Calculated properties

CaNi2Si (P63/mmc) by PBE => DOS within ~0.2 eV of E_F 0.561 states/eV per atom
cubic VC, (001) surface plane, slab thickness = 16.5 Å by PBEsol => DOS within ~0.2 eV of E_F 0.558 states/eV per atom
ZrTiSi2, thin film exposing the (100) face, approximately 10 Å thick, indexed in the ordered unit cell, with Ta on the outermost Zr sites by PBEsol => DOS within ~0.2 eV of E_F 0.496 states/eV per atom
Li5Sn2 (R-3m), (0001) surface plane, slab thickness = 19.8 Å by LDA (VWN) => DOS within ~0.2 eV of E_F 0.358 states/eV per atom